Simulation summary

Q: What does RPBE give for Li4SbS2Br3 [P21/m] (compare: mixture)?
A: The volume in RPBE is 32.60 Å³ per atom and the formation energy in RPBE is -1.151 eV per atom.

Q: What does r²SCAN give for La3Mn2Si2H4 [I4/mmm]?
A: The largest atomic moment is 3.64 μB, the magnetisation is 0.00 T, the size of the spin polarisation at Fermi level is 0.0 % and the lead of parallel spins over the best other order is -249 meV per magnetic atom.

Q: What does r²SCAN+rVV10 give for RbV2S2F [P4/mmm]?
A: The net magnetic moment is 0.00 μB/atom.

Q: What does r²SCAN give for the uranium tungsten boride UW2B6 [R-3m] (remark: the magnetic order is undecided)?
A: The largest atomic moment is 0.92 μB, the magnetisation is 0.14 T, the size of the spin polarisation at Fermi level is 16 % and the lead of parallel spins over the best other order is 3 meV per magnetic atom.

Q: What does GGA-PBE give for the manganese iron cobalt arsenide Mn3Fe2CoAs3 [Amm2]?
A: The density is 7.97 g/cm³, the energy above competing phases is 8 meV/atom, the cohesive energy is 4.13 eV/atom and the states at Fermi level is 0.60 per eV per atom.

Q: What does r²SCAN give for Sc2TiFeRh4B2 [P4/mbm] (remark: the magnetic order is undecided)?
A: The net magnetic moment is 0.03 μB/atom.

Task: estimate the r²SCAN+U+rVV10 result for MoSCl3 [C2/c].
Answer: largest atomic moment 1.39 μB, magnetisation 0.00 T and lead of parallel spins over the best other order -186 meV per magnetic atom

Task: estimate the r²SCAN+rVV10 result for the silver iron chloride AgFeCl5 [C2/m].
Answer: largest atomic moment 3.72 μB, magnetisation 0.23 T and lead of parallel spins over the best other order 10 meV per magnetic atom

Q: What does r²SCAN+rVV10 give for the rubidium indium sulfide RbInS2 [I4/mcm]?
A: The mass that the first step takes up as O2 is 8.1 %.

In the lab, Ag2CdGeS4 (Pmn21) shows a density of 4.8334 g/cm³ (orthorhombic, Pmn2_1, X-ray density).
Q: What does r²SCAN give for wurtz-stannite Ag2CdGeS4?
A: The density is 4.77 g/cm³, the energy above competing phases is -10 meV/atom and the cohesive energy is 3.26 eV/atom.

Task: estimate the r²SCAN result for Eu2SbAs [R-3m].
Answer: largest atomic moment 6.63 μB, magnetisation 0.00 T, size of the spin polarisation at Fermi level 0.0 % and lead of parallel spins over the best other order -34 meV per magnetic atom

Task: estimate the GGA-PBE result for α-caesium lead triiodide.
Answer: net magnetic moment 0.00 μB/atom